Calculated properties

| Compound | Space group | Case | Method | Remark | Result |
|---|---|---|---|---|---|
| tetragonal Ni4Ti2HfSb4 (101) | #121 | outermost layer Sb, subsurface Ni, from the bulk band edges | HSE | - | VBM depth below vacuum 5.02 eV |
| tetragonal Al2Ru (110) | #139 | outermost layer Al2Ru, subsurface Al2Ru | r²SCAN | - | outward displacement of the outermost Al atoms relative to the slab centre 0.03 Å; outward displacement of the outermost Ru atoms relative to the slab centre -0.09 Å |
| beta-Zn2BaAs2 (101) | #139 | outermost layer As, subsurface Zn | r²SCAN | - | surface formation energy 0.63 J m-2 |
| orthorhombic CaBaO2 | #62 | H_i center | r²SCAN with HSE06 band edges | further charges may be stable | trap level Et − Ev (−/+) 2.73 eV; trap depth Ec − Et (−/+) 1.54 eV |